{"formula": "3C-SiC crystal (F-43m) with 3.0×10²¹ arsenic atoms per cubic centimeter incorporated on 6.25% of its carbon sites", "case": "periodically doped with neutral impurities, r2SCAN cell parameters from before doping, excluding SOC", "xc": "HSE06 on r²SCAN geometries", "remark": "this method missed its lab check", "optical effective mass of the electrons [m_e]": 0.379, "unscreened plasma energy [eV]": 3.32}
{"formula": "3C-SiC:Bi (F-43m, 1.56% of C sites, [Bi] = 7.6×10²⁰ cm⁻³)", "case": "periodically doped with neutral impurities, r2SCAN cell parameters from before doping, excluding SOC", "xc": "DFT-r2SCAN", "remark": "the same calculation in HSE06 missed its lab check", "optical effective mass of the electrons [m_e]": 0.337, "unscreened plasma energy [eV]": 1.76}
{"formula": "bulk ZnO (P63mc) in which niobium occupies 6.25% of the zinc positions (impurity density 2.6×10²¹ cm⁻³)", "case": "periodically doped with neutral impurities, r2SCAN cell parameters from before doping, excluding SOC", "xc": "HSE06 on r²SCAN geometries", "remark": "this method missed its lab check", "optical effective mass of the electrons [m_e]": 0.548, "unscreened plasma energy [eV]": 2.58}
{"formula": "substitutional Ge_(1−x)P_x (Fd-3m, x = 3.12%, [P] = 1.4×10²¹ cm⁻³)", "case": "periodically repeated neutral dopants, lattice constants fixed at the undoped r2SCAN values, no SOC, L-point conduction band edge", "xc": "LAK on r²SCAN geometries", "remark": "the same calculation in HSE06 missed its lab check; the sampled k-points may miss some valleys", "optical effective mass of the electrons [m_e]": 0.220, "unscreened plasma energy [eV]": 2.93}
{"formula": "InP (F-43m) with S on 3.12% of the P sites (6.1×10²⁰ cm⁻³)", "case": "periodic array of neutral dopants, at the undoped r2SCAN+rVV10 lattice, no spin-orbit coupling", "xc": "LAK on r²SCAN geometries", "remark": "the same calculation in HSE06 missed its lab check; the sampled k-points may miss some valleys", "optical effective mass of the electrons [m_e]": 0.301, "unscreened plasma energy [eV]": 1.67}
{"formula": "selenium-doped GaAs (F-43m) with a dopant concentration of 8.1×10²⁰ atoms/cm³ (3.7% of the arsenic replaced)", "case": "periodically doped with neutral impurities, r2SCAN cell parameters from before doping, excluding SOC", "xc": "HSE06 on r²SCAN geometries", "remark": "this method missed its lab check; the sampled k-points may miss some valleys", "optical effective mass of the electrons [m_e]": 0.211, "unscreened plasma energy [eV]": 2.31}
{"formula": "H-doped β-Ga2O3 (C2/m, 1.67% of O sites substituted, 9.5×10²⁰ cm⁻³)", "case": "periodic neutral impurity centers of Cs symmetry, first shell of 3 Ga with 1 in tetrahedral coordination, pristine r2SCAN lattice vectors, non-SOC calculation", "xc": "DFT-r2SCAN", "remark": "the same calculation in HSE06 missed its lab check; another form is close in energy, and other methods may prefer it", "optical effective mass of the electrons [m_e]": 0.519, "unscreened plasma energy [eV]": 1.59}
{"formula": "bulk GaN (P63mc) in which oxygen occupies 6.25% of the nitrogen positions (impurity density 2.7×10²¹ cm⁻³)", "case": "periodically doped with neutral impurities, r2SCAN cell parameters from before doping, excluding SOC", "xc": "TASK on r²SCAN geometries", "remark": "the same calculation in HSE06 missed its lab check", "optical effective mass of the electrons [m_e]": 0.578, "unscreened plasma energy [eV]": 2.56}
{"formula": "Ta-substituted InGaZnO4 (R3m, 25% of the In sublattice, 3.1×10²¹ cm⁻³)", "case": "Ga/Zn layer-ordered crystal, periodic neutral dopants, pristine r2SCAN cell, no SOC", "xc": "HSE06 on r²SCAN geometries", "remark": "this method missed its lab check", "optical effective mass of the electrons [m_e]": 0.736, "unscreened plasma energy [eV]": 2.40}
{"formula": "3C-SiC crystal (F-43m) with 3.0×10²¹ tellurium atoms per cubic centimeter incorporated on 6.25% of its carbon sites", "case": "periodically doped with neutral impurities, r2SCAN cell parameters from before doping, excluding SOC", "xc": "TASK on r²SCAN geometries", "remark": "the same calculation in HSE06 missed its lab check; the mass is rough, as the band is strongly mixed", "optical effective mass of the electrons [m_e]": 0.429, "unscreened plasma energy [eV]": 4.41}
{"formula": "bulk ZnO (P63mc) in which molybdenum occupies 2.78% of the zinc positions (impurity density 1.2×10²¹ cm⁻³)", "case": "neutral dopant in a 3m configuration, repeated periodically, cell clamped at the dopant-free r2SCAN lattice, SO coupling ignored", "xc": "TASK on r²SCAN geometries", "remark": "the same calculation in HSE06 missed its lab check; the mass is rough, as the band is strongly mixed; dopant states pin the Fermi level, so the carrier count is an estimate", "optical effective mass of the electrons [m_e]": 0.602, "unscreened plasma energy [eV]": 2.15}
{"formula": "2H-MoSe2 (P63/mmc) with Re on 2% of the Mo sites (3.2×10²⁰ cm⁻³)", "case": "bulk layered crystal, periodic array of neutral dopants, at the undoped r2SCAN+rVV10 lattice, no spin-orbit coupling", "xc": "r²SCAN on r²SCAN+rVV10 geometries", "remark": "the same calculation in HSE06 missed its lab check; the sampled k-points may miss some valleys", "optical effective mass of the electrons [m_e]": 0.686, "unscreened plasma energy [eV]": 0.806}
{"formula": "P42/mnm SnO2 containing 8.6×10²⁰ Ta atoms/cm³ in place of 3.12% of the Sn atoms", "case": "periodically doped with neutral impurities, r2SCAN cell parameters from before doping, excluding SOC", "xc": "TASK on r²SCAN geometries", "remark": "the same calculation in HSE06 missed its lab check", "optical effective mass of the electrons [m_e]": 0.409, "unscreened plasma energy [eV]": 1.71}
{"formula": "Al-substituted InGaZnO4 (R3m, 25% of the Zn sublattice, 3.1×10²¹ cm⁻³)", "case": "Ga/Zn layer-ordered crystal, periodic neutral dopants, pristine r2SCAN cell, no SOC", "xc": "TASK on r²SCAN geometries", "remark": "the same calculation in HSE06 missed its lab check", "optical effective mass of the electrons [m_e]": 0.658, "unscreened plasma energy [eV]": 2.54}
{"formula": "phosphorus-doped SiGe (F-43m) with a dopant concentration of 8.7×10²⁰ atoms/cm³ (3.7% of the germanium replaced)", "case": "periodically doped ordered alloy, neutral impurities, r2SCAN cell parameters from before doping, excluding SOC", "xc": "HSE06 on r²SCAN geometries", "remark": "this method missed its lab check", "optical effective mass of the electrons [m_e]": 0.371, "unscreened plasma energy [eV]": 1.80}
{"formula": "SiGe (F-43m) with Bi on 3.7% of the Si sites (8.7×10²⁰ cm⁻³)", "case": "ordered alloy, periodic array of neutral dopants, at the undoped r2SCAN lattice, no spin-orbit coupling", "xc": "TASK on r²SCAN geometries", "remark": "the same calculation in HSE06 missed its lab check", "optical effective mass of the electrons [m_e]": 0.382, "unscreened plasma energy [eV]": 1.77}
{"formula": "Re-doped 2H-MoS2 (P63/mmc, 12.5% of Mo sites substituted, 2.3×10²¹ cm⁻³)", "case": "bulk layered structure, periodically repeated neutral impurities, r2SCAN+rVV10 lattice of the pure host, spin-orbit coupling not included", "xc": "LAK on r²SCAN+rVV10 geometries", "remark": "the same calculation in HSE06 missed its lab check; the sampled k-points may miss some valleys", "optical effective mass of the electrons [m_e]": 0.827, "unscreened plasma energy [eV]": 1.96}
{"formula": "heavily nitrogen-doped 4H-SiC (P6_3mc) with 1.56% carbon-site substitution (7.6×10²⁰ cm⁻³)", "case": "ordered array of neutral impurities on quasi-cubic (k) sites, 4 nearest-neighbor Si, pure host's r2SCAN lattice, local symmetry 3m, spin-orbit coupling neglected", "xc": "DFT-r2SCAN", "remark": "the same calculation in HSE06 missed its lab check; another form is close in energy, and other methods may prefer it", "optical effective mass of the electrons [m_e]": 0.422, "unscreened plasma energy [eV]": 1.57}
{"formula": "P42/mnm phase of SnO2 containing 1.7×10²¹ hydrogen atoms per cm³ in place of 3.12% of its oxygen atoms", "case": "periodically doped with neutral impurities, r2SCAN cell parameters from before doping, excluding SOC", "xc": "LAK on r²SCAN geometries", "remark": "the same calculation in HSE06 missed its lab check; the mass is rough, as the band is strongly mixed", "optical effective mass of the electrons [m_e]": 0.640, "unscreened plasma energy [eV]": 1.93}
{"formula": "silicon-doped InAs (F-43m) with a dopant concentration of 6.6×10²⁰ atoms/cm³ (3.7% of the indium replaced)", "case": "periodically repeated neutral impurity, at the pure host's r2SCAN+rVV10 lattice constants, SOC not included", "xc": "DFT-r2SCAN", "remark": "the same calculation in HSE06 missed its lab check; the band is ill-defined at some k-points; the sampled k-points may miss some valleys", "optical effective mass of the electrons [m_e]": 0.260, "unscreened plasma energy [eV]": 1.87}
{"formula": "GaN (P63mc) with Ge on 6.25% of the Ga sites (2.7×10²¹ cm⁻³)", "case": "periodic array of neutral dopants, at the undoped r2SCAN lattice, no spin-orbit coupling", "xc": "LAK on r²SCAN geometries", "remark": "the same calculation in HSE06 missed its lab check", "optical effective mass of the electrons [m_e]": 0.624, "unscreened plasma energy [eV]": 2.46}
{"formula": "Sn-substituted InGaZnO4 (R3m, 25% of the Ga sublattice, 3.1×10²¹ cm⁻³)", "case": "Ga/Zn layer-ordered crystal, periodic neutral dopants, pristine r2SCAN cell, no SOC", "xc": "TASK on r²SCAN geometries", "remark": "the same calculation in HSE06 missed its lab check", "optical effective mass of the electrons [m_e]": 0.692, "unscreened plasma energy [eV]": 2.47}
{"formula": "SnO2 (P42/mnm) with P on 6.25% of the Sn sites (1.7×10²¹ cm⁻³)", "case": "periodic array of neutral dopants, at the undoped r2SCAN lattice, no spin-orbit coupling", "xc": "LAK on r²SCAN geometries", "remark": "the same calculation in HSE06 missed its lab check", "optical effective mass of the electrons [m_e]": 0.453, "unscreened plasma energy [eV]": 2.29}
{"formula": "In2O3 (space group Ia-3) with 4.17% of the O atoms replaced by H (1.9×10²¹ cm⁻³)", "case": "periodically doped with neutral impurities, r2SCAN cell parameters from before doping, excluding SOC", "xc": "TASK on r²SCAN geometries", "remark": "the same calculation in HSE06 missed its lab check", "optical effective mass of the electrons [m_e]": 0.557, "unscreened plasma energy [eV]": 2.17}